Sb₂CrS₆ (P1̄), phosphorus at the sulfur position (next to 1 Cr and 2 Sb), substitution level 1/24 by r²SCAN+rVV10 (remark: doubtful: it includes the strain energy of another functional's geometry) => ΔE_sub 1.38 eV
WReS₃Se (Cm), two-dimensional crystal, layer count 1 by DFT-LDA => calculated E_gap 0.00 eV
Sc4PtCu2Ga (R-3m), (10-10) surface, 4.0 Å film by r2SCAN meta-GGA => work function Φ 3.32 eV
PdAu₂Sn₃ (R3̄c) by SevenNet-l3i5 (machine-learned potential) => enthalpy of formation -0.30 eV/atom
BaBi2O4 (R-3m), sheet, 3 layers by r²SCAN+D3(BJ) => average electron effective mass 1.41 mₑ
Nb₂N₃ (Pnma) by HSE06 hybrid DFT => calculated E_gap 0.00 eV
NbRu₅Al₄(110) slab (P4/mmm), 8.6 Å slab by rev-vdW-DF2 => work function Φ 5.03 eV
Mg₂HgS₃ (Fdd2) by HSE06 hybrid DFT => lattice constant a 8.115 Å, cell parameter along the b axis 24.34 Å, length of lattice vector c 11.51 Å